First-principles data

SiSn (space group P63mc), (11-20) surface, 4.2 Å film, hydrogen-capped by r²SCAN+rVV10 -> calculated smallest direct gap 3.245 eV
YRhSb (space group F-43m), Y-site La (LaY), 1 out of 8 by DFT (PBEsol) -> energy of substitution 0.30 eV
LiBr (space group F-43m), Br-site S (SBr), 1 out of 27 by DD-r²SCANH (remark: doubtful) -> calculated maximum gap around the Fermi energy 4.120 eV [measured: undoped LiBr (Fm-3m): band gap 7.9 eV]
Hg2ZnS3 (space group Cmc21), (010) surface, 7.0 Å film by WC (remark: doubtful: it includes the strain energy of another functional's geometry) -> surface energy 0.27 J/m²
Zr$_{4}$SnS$_{8}$ (space group R-3m) by DFT (PBEsol) -> DOS near E$_{F}$ (about ±0.4 eV) 0.363 states/eV per atom
SrLaCu$_{2}$As$_{2}$ (space group P-3m1), (11-20) facet, thickness t = 4.2 Å by DFT (PBEsol) -> surface energy 1.14 J/m²
MgTiN2 (space group R-3m), (11-20) surface, 7.5 Å film by r²SCAN+D3(BJ)-ATM -> calculated smallest direct gap 0.772 eV
Pd$_{3}$NiSe$_{4}$ (space group P4$_{2}$/m), Pd-site Sb (SbPd) (site 1 of 2), 1 out of 12 by HSE06 hybrid DFT (remark: doubtful: it includes the strain energy of another functional's geometry) -> energy of substitution 1.40 eV
FeAuZn (space group P4/nmm), (110) facet, thickness t = 8.3 Å by PBEsol+DMFT -> largest screened d-shell local moment in the paramagnetic phase 2.340 μB, largest instantaneous d-shell magnetic moment 2.611 μB
La$_{4}$YSe$_{5}$ (space group I4/m) by r2SCAN meta-GGA -> a-axis lattice constant 9.540 Å, unit-cell edge length c 6.053 Å, calculated density 6.266 g cm⁻³, mean nearest-neighbor separation 2.968 Å, shortest interatomic distance 2.908 Å
LaIrGe2Si (space group I4mm), (100) surface, 4.4 Å film by r2SCAN meta-GGA -> DOS near E$_{F}$ (about ±0.2 eV) 0.642 states/eV per atom
Li$_{2}$BaSiTe$_{4}$ (space group I-42m) by r2SCAN meta-GGA -> a-axis lattice constant 7.565 Å, unit-cell edge length c 8.918 Å